When the (10-11) surface of AlB2-type TaB2 (P6/mmm) (16.6 Å film) is calculated with r²SCAN, the average nearest-neighbor distance ⟨d$_{NN}$⟩ is 1.969 angstrom, the z$_{max}$ − z$_{min}$ of the slab's atomic positions is 15.20 angstrom and the shortest interatomic distance is 1.690 angstrom.
We ran r²SCAN on the (100) surface plane of tetragonal Rh$_2$ScSi$_2$ (I4/mmm) (t$_{film}$ = 5.9 Å) and found that its average nearest-neighbor distance ⟨d$_{NN}$⟩ is 2.454 angstrom, its z$_{max}$ − z$_{min}$ of the slab's atomic positions is 4.129 angstrom and its shortest interatomic distance is 2.324 angstrom.
We ran r²SCAN on the (001) surface plane of tetragonal Pd$_2$RhV$_2$ (I4/mmm) (t$_{film}$ = 9.4 Å) and found that its average nearest-neighbor distance ⟨d$_{NN}$⟩ is 2.635 angstrom, its z$_{max}$ − z$_{min}$ of the slab's atomic positions is 7.257 angstrom and its shortest interatomic distance is 2.629 angstrom.
When the (110) surface plane of tetragonal Ni$_3$Ir (P4/mmm) (t$_{film}$ = 11.0 Å) is calculated with r²SCAN, the average nearest-neighbor distance ⟨d$_{NN}$⟩ is 2.439 angstrom, the z$_{max}$ − z$_{min}$ of the slab's atomic positions is 9.227 angstrom and the shortest interatomic distance is 2.375 angstrom.
We ran HSE on the (101) surface of Cu2ZnCl4 (I-42m) (9.5 Å film) and found that its average nearest-neighbor distance ⟨d$_{NN}$⟩ is 2.273 angstrom, its z$_{max}$ − z$_{min}$ of the slab's atomic positions is 8.555 angstrom and its shortest interatomic distance is 2.229 angstrom.
We ran r²SCAN on the (010) surface plane of monoclinic In$_3$Cu (P2$_1$/m) (t$_{film}$ = 7.9 Å) and found that its average nearest-neighbor distance ⟨d$_{NN}$⟩ is 2.682 angstrom, its z$_{max}$ − z$_{min}$ of the slab's atomic positions is 6.038 angstrom and its shortest interatomic distance is 2.652 angstrom.
We ran HSE on the (100) surface plane of perovskite HfSrS$_3$ (t$_{film}$ = 3.5 Å) and found that its average nearest-neighbor distance ⟨d$_{NN}$⟩ is 2.530 angstrom, its z$_{max}$ − z$_{min}$ of the slab's atomic positions is 2.307 angstrom and its shortest interatomic distance is 2.393 angstrom.
When the (10$\bar{1}$0) surface plane of hexagonal Al$_3$NiCa$_3$Si$_2$ (P$\bar{6}$2m) (t$_{film}$ = 11.8 Å) is calculated with r²SCAN, the average nearest-neighbor distance ⟨d$_{NN}$⟩ is 2.706 angstrom, the z$_{max}$ − z$_{min}$ of the slab's atomic positions is 11.03 angstrom and the shortest interatomic distance is 2.621 angstrom.
We ran r²SCAN on the (001) surface of ScGaAl (Pnma) (7.9 Å film) and found that its average nearest-neighbor distance ⟨d$_{NN}$⟩ is 2.650 angstrom, its z$_{max}$ − z$_{min}$ of the slab's atomic positions is 6.640 angstrom and its shortest interatomic distance is 2.548 angstrom.
We ran HSE on the (11$\bar{2}$0) surface plane of rhombohedral Cd$_3$MgSTe$_3$ (R3m) (t$_{film}$ = 4.5 Å) and found that its average nearest-neighbor distance ⟨d$_{NN}$⟩ is 2.639 angstrom, its z$_{max}$ − z$_{min}$ of the slab's atomic positions is 2.940 angstrom and its shortest interatomic distance is 2.463 angstrom.
When the (110) surface plane of cubic PdBi$_2$ (Fm$\bar{3}$m) (t$_{film}$ = 9.5 Å) is calculated with r²SCAN, the average nearest-neighbor distance ⟨d$_{NN}$⟩ is 2.834 angstrom, the z$_{max}$ − z$_{min}$ of the slab's atomic positions is 7.245 angstrom and the shortest interatomic distance is 2.772 angstrom.
We ran r²SCAN on the (100) surface plane of orthorhombic CoZr$_3$Si$_2$ (Pnma) (t$_{film}$ = 10.5 Å) and found that its average nearest-neighbor distance ⟨d$_{NN}$⟩ is 2.485 angstrom, its z$_{max}$ − z$_{min}$ of the slab's atomic positions is 9.968 angstrom and its shortest interatomic distance is 2.266 angstrom.
When the (100) surface plane of triclinic Cu$_{13}$Pt$_2$ (P$\bar{1}$) (t$_{film}$ = 10.6 Å) is calculated with r²SCAN, the average nearest-neighbor distance ⟨d$_{NN}$⟩ is 2.481 angstrom, the z$_{max}$ − z$_{min}$ of the slab's atomic positions is 10.01 angstrom and the shortest interatomic distance is 2.429 angstrom.
When the (11-20) surface of Ti6Ta2Mo (P-3) (11.8 Å film) is calculated with r²SCAN, the average nearest-neighbor distance ⟨d$_{NN}$⟩ is 2.674 angstrom, the z$_{max}$ − z$_{min}$ of the slab's atomic positions is 10.20 angstrom and the shortest interatomic distance is 2.573 angstrom.
When the (11$\bar{2}$0) surface plane of rhombohedral PtSrO$_3$ (R$\bar{3}$) (t$_{film}$ = 5.5 Å) is calculated with r²SCAN, the average nearest-neighbor distance ⟨d$_{NN}$⟩ is 2.002 angstrom, the z$_{max}$ − z$_{min}$ of the slab's atomic positions is 5.188 angstrom and the shortest interatomic distance is 1.829 angstrom.
When the (110) surface of Rh3Ni7 (C2/m) (13.8 Å film) is calculated with GGA-PBEsol, the average nearest-neighbor distance ⟨d$_{NN}$⟩ is 2.466 angstrom, the z$_{max}$ − z$_{min}$ of the slab's atomic positions is 12.79 angstrom and the shortest interatomic distance is 2.421 angstrom.